Simulation summary

Within GGA-PBEsol, monoclinic Cd₂Al₃GaS₈ (C2) (biaxial ε∥ = +1.5%, (010) plane) (remark: doubtful) is found to have a mh* (harmonic average over directions) of 2.064 m₀. TaNb3C4 (P-6m2) (+2.4% biaxial strain in the (0001) plane, other dimensions held) was studied in r²SCAN (remark: doubtful), where its DOS near EF (about ±0.2 eV) equals 0.459 states/eV per atom.